{"compound": "monoclinic Al2ZnMg2Si3N8", "space_group": "Pm, monoclinic", "method": "DFT (LDA)", "average electron effective mass [m₀]": 0.44}